## Al4Sb3As in P-43m, Cu on Al's site, an ordered alloy
r2SCAN+rVV10 results
nearest-neighbor Cu-As distance (charge state -1): 2.40 Å
displacement of Cu from the lattice site in charge state -1: 0.09 Å